Crystal  Case  Functional  Remark  Result
aqueous Si–O bond cleavage by H2O, assisted by H₃PO₄, in the low-k organosilicate model cluster Si(CH₃)F₂-OSiH₃  microsolvated by 3 extra waters, 1 mol/L etchant, associative route  PBE0-D3(BJ)/SMD//B3LYP-D4  this method missed its lab check  ΔG of the reactant complex vs. separated reactants (25 °C) 24.3 kJ mol⁻¹; free energy of the Si–O bond-forming transition state TS1 relative to the isolated reactants at 25 °C 59.1 kJ mol⁻¹; Gibbs free energy of the first intermediate (adduct) relative to the separated reactants at 25 °C 52.0 kJ mol⁻¹; Gibbs free energy of the second intermediate (adduct) relative to the separated reactants at 25 °C 55.4 kJ mol⁻¹; TS3 free energy vs. free reactants (H transfer with Si-O bond rupture, 25 °C) 55.9 kJ mol⁻¹; ΔG_PC relative to isolated reactants (T = 25 °C) 29.8 kJ mol⁻¹
Zr-O bond scission in Zr(OSiH₃)₂(OH)-OSiH₃ (Zr silicate cluster model) by H₂O₂ in water without O-O bond cleavage  explicit solvation by 3 further H2O, 1 mol dm⁻³ etchant, mechanism in which the metal first coordinates the new ligand  LC-ωPBE-D3(BJ)/SMD//B3LYP-D4  this method missed its lab check; includes the metal's uptake of water; the metal may hold too few waters; forms with a further bridge, which can be much lower, were left out  ΔG of the reactant complex vs. separated reactants (25 °C) -23.0 kJ mol⁻¹; free energy of the Zr–O bond-forming transition state TS1 relative to the isolated reactants at 25 °C 5.5 kJ mol⁻¹; free energy of intermediate 1 (bond not yet cleaved, new ligand other than water bound to the metal) at 25 °C with respect to the separated reactants -13.9 kJ mol⁻¹; free energy at 25 °C of the second activated complex (2 hydrogen transfers) relative to the sum of the individual reactant free energies 4.9 kJ mol⁻¹; free energy of intermediate 2, with the bond unbroken and a new non-aqua ligand on the metal centre, relative to the isolated reactants at 25 °C -14.1 kJ mol⁻¹; ΔG‡ of TS3 (step with 2 H transfers) with respect to the separated reactants at 25 °C -7.6 kJ mol⁻¹